DFT results

Compound; System; Theory; Remark; Ru-H bond distance [Å]; Ru-Ru bond length (min) [Å]; max. Ru-Ru bond distance [Å]
Ru(0001) surface with a monolayer of hydrogen adsorbed at fcc hollow sites; "surface Ru atom (bonded to H and 12 Ru; 2.1 Å below the adsorbate-free surface's top heavy atom; one of 3 alike) beside intact adsorbed SiH2(NEt2)2, adsorption density 0.63 nm⁻²"; r2SCAN+rVV10; at best metastable, as a reacted form is lower; 2.01; 2.63; 2.82